At the transition-state theory on HSE06-D3(BJ)//r2SCAN+rVV10 level, the reaction O-H* + MoO2Cl2 → O-MoO2Cl* + HCl at a full inhibitor layer of tris(dimethylamino)(methyl)silane (bound by SiMe(NMe2)3 + H* → SiC5H15N2* + C2H7N; 1.4 per nm²) on amorphous SiO2 with 4.1 OH per nm² (1.45 nm² cell, gas at 10 Pa) (remark: not checked against measurements; one patch of a glass that a learned potential made; the slab has a lower form; with estimated vibrations) shows a Arrhenius activation energy of the reaction from the adsorbed state (400 °C) of 0.70 eV, a log10 of the rate constant of the reaction from the adsorbed state in s⁻¹ (400 °C) of 8.0, a log10 of the reverse rate constant in s⁻¹ (400 °C) of 12.3 and a log10 of the reaction probability per collision (400 °C) of -5.2.